First-principles data

When orthorhombic ZrMn2Co2Cu in Imm2 is calculated with SevenNet-l3i5 (machine-learned potential) (remark: not the ground state), the frequency of the highest optical mode at Γ in the computed cell is 336.8 cm⁻¹ and the excess enthalpy over a mechanical mixture of F-43m ZrCo4Cu and F-43m ZrMn4Cu is 3.850 meV/atom.